When Cs2AgSr2I5 (P4/mmm, no. 123) is calculated with DFT-HSE06, the calculated band gap is 2.23 eV. We ran DFT-HSE06 on NaBaAs (P-62m, no. 189) and found that its calculated band gap is 1.36 eV. When LiCaAlN2 (P21/c) is calculated with GW (G0W0 from r2SCAN), the calculated band gap is 4.76 eV. When La2TiO5 (P21/m, no. 11) is calculated with DFT-HSE06, the calculated band gap is 5.03 eV. When HfZrO4 (P-4m2) is calculated with DFT-HSE06, the calculated band gap is 5.96 eV. When TiGe2O6 (P42/mnm, no. 136) is calculated with DFT-HSE06, the calculated band gap is 3.27 eV. When Mg2AsN3 (Cc) is calculated with an optimally tuned hybrid with spin-orbit coupling, the calculated band gap is 4.16 eV. We ran DFT-HSE06 on BaZrF6 (R-3m, no. 166) and found that its calculated band gap is 8.79 eV.